Computed values

α-cristobalite SiO2(101) with 4.9 single silanols per nm², reaction O-V(NMe2)3* → O-VH(NMe2)2* + MeN=CH2 (β-hydride elimination; following O-H* + V(NMe2)4 → O-V(NMe2)3* + HNMe2; the grafted V is bonded to one O of the surface), 1.63 nm² cell | r2SCAN+rVV10 (remark: the reference surface isn't in its lowest form) | zero-point correction to the activation barrier (from the start of the path): -0.12 eV
hydrogen-terminated silicon (111) with one Si-H bond per top-layer atom, etch step (*Si)GeI3 + H2O(g) → *SiH + GeI3(OH)(g) (H2O breaking the last Ge-Si back bond), lateral cell size: 1.15 nm² | r2SCAN+rVV10 (remark: a structure isn't fully relaxed) | zero-point correction to the activation barrier (from the adsorbed state): -0.04 eV | zero-point correction to the transition-state energy (relative to the separated reactants): 0.00 eV